First-principles data

r²SCAN+U+rVV10 run on CrH₂P₃O₁₀·2H₂O [P2/c, No. 13] finished: E_form = -1.89 eV atom⁻¹
r2SCAN meta-GGA run on zinc metasilicate [Ibam, No. 72], (100) facet, terminated by O over Si and 2 O finished: outward relaxation of surface O atoms relative to the slab center = -0.05 angstrom
HSE06 hybrid DFT run on orthorhombic yttrium trifluoride, Laᵢ migration, 3+ charge state (remark: In r2SCAN a form with the displaced host atom further from the guest, or the host further rearranged, lies up to 0.4 eV below the lowest compact form) finished: migration barrier in the (1 0 0) plane = 1.88 eV
r²SCAN with HSE06 band edges run on silver hexafluorotitanate [P4₂/mnm, No. 136], Ga_Ti (remark: further charges may be stable) finished: unpaired-spin count for q = 0 = 1, unpaired-spin count for q = -1 = 0.00